HSE06 gives Sr2AuSb in Fm-3m an atomic volume of 31 Å³/atom. PBEsol+DMFT predicts that Pd<sub>4</sub>PtSe in C2/m has a max. long-lived d moment (PM state) of 0.049 Bohr magnetons, a maximum short-time (τ = 0) d-shell moment of 0.725 Bohr magnetons and a quasiparticle mass enhancement factor m*/m<sub>b</sub> of 1.064. PET-OMat-S (machine-learned potential) gives Ga<sub>3</sub>Al<sub>5</sub>PAs<sub>7</sub> in R3m an atomic volume of 23 Å³/atom. HSE06 predicts that Au<sub>2</sub>AgCu<sub>2</sub>Ga<sub>2</sub> in C2/m has a density of states N(E) averaged over approximately E<sub>F</sub> ± 0.2 eV of 0.227 states/eV per atom. r2SCAN gives MgSc<sub>2</sub>Te<sub>4</sub> in Ama2 a calculated energy band gap of 1.8 eV. HSE06 gives Al2PN in Amm2 a calculated energy band gap of 1.0 eV. HSE06 predicts that tetragonal SrSnO3 in I4/mcm has a formation energy of -2.3 eV atom⁻¹. r2SCAN predicts that Fe<sub>5</sub>Ni<sub>6</sub>Sn in C2/m has an atomic volume of 12 Å³/atom.